According to r²SCAN on PBEsol geometries, Ir-site Re impurity at the edge dislocation (b = 1/2⟨110⟩) in cubic iridium (Fm-3m) (Burgers vector b = 1/2⟨110⟩, ξ = ⟨112⟩, glide on (111), linear defect density of 1 per 9.4 Å) (remark: this method missed its lab check in other metals) has a defect–dislocation interaction energy, with attraction counted as positive of 0.24 eV. According to rev-vdW-DF2, B migration at W(110) (toward the bulk) (boron at 1.8 atoms per nm², moving from its lowest energy minimum at depths up to 2.15 Å to its lowest at depths of 2.15 to 4.3 Å) (remark: not checked against measurements) has an effective barrier for the overall process, ZPE not included of 2.60 eV, a ZPE correction to the activation energy of -0.03 eV and a frequency prefactor evaluated at 300 °C of 8.6e+12 s⁻¹. At the harmonic transition-state theory on optB88-vdW//rev-vdW-DF2 level, the dissociation of SiBr<sub>2</sub>Cl* into SiBr<sub>2</sub>* and Cl* on the Si-terminated HfSi(210) surface (lattice parameters b < c < a) (remark: the same calculation in rev-vdW-DF2 missed its lab check on barriers) shows a log10 of the forward rate coefficient in s⁻¹ at 200 °C of 11.1, a log10 of the forward rate coefficient in s⁻¹ at 300 °C of 11.3, a log10 of the forward rate coefficient in s⁻¹ at 400 °C of 11.5 and a log10 of the reverse reaction rate per site in s⁻¹ at unit coverages and 300 °C of 7.4. According to r²SCAN+rVV10, zinc blende GaN with Zn on 4.17% of the cation sites and Ge on 4.17% of the cation sites (stress-free, one quasi-random Ga44Zn2Ge2N48 cell) has an effective coordination number (ECN) of Ga of 4.0, an average bond length of Ga of 1.943 Å, an effective coordination number (ECN) of Ge of 4.0, an average bond length of Ge of 1.877 Å, an effective coordination number (ECN) of Zn of 4.0 and an average bond length of Zn of 2.010 Å. At the LDA level, Hf<sub>0.5</sub>Zr<sub>0.5</sub>O<sub>2</sub> + 3.12 at.% Sr (cation basis), orthorhombic Pbca, antipolar, with 1.56% of O sites empty to balance the dopant charge (ε<sub>xx</sub> = ε<sub>yy</sub> = +2% referred to the polar phase's (001) plane, this phase's own lowest-energy orientation, one SQS realization, Zr<sub>16</sub>Hf<sub>15</sub>SrO<sub>63</sub>) (remark: not checked against measurements) shows a total energy difference with respect to the Pca2_1 ferroelectric film of -28.6 meV per formula unit. At the RPBE//r²SCAN+rVV10 level, the reaction Hf(CO)* + 4 F* → Hf vacancy + HfF4(CO)(g) at a top Hf atom (originally bonded to 6 F) on a-HfOF<sub>2</sub> (1.39 nm² surface cell) (remark: not checked against measurements; a state may be metastable; one site of one small amorphous model) shows an energy cost of releasing the etch product from the surface into the gas phase of -0.03 eV. At the r²SCAN level, interstitial hydrogen near the Si<sub>3</sub>N<sub>4</sub>/Si(001) heterointerface (depth 1.5 Å in amorphous Si<sub>3</sub>N<sub>4</sub> measured from interface 2, 1 N bonds in the +1 charge state, 1 Si bonds in the -1 charge state, E<sub>F</sub> at VBM(Si), chemical potential from isolated H<sub>2</sub>) (remark: one site in one model; not checked against measurements) shows a formation energy of the +1 charge state of -0.91 eV. According to HSE06, H at an interstitial site in trigonal tellurium (remark: an unsure finite-size correction; spin-orbit coupling matters here, and is left out; a charge may not be stable; this method missed its lab check) has a donor ionization energy (+1/0) of 0.04 eV and a charge-state transition level (0/-1) under the CBM of 0.01 eV.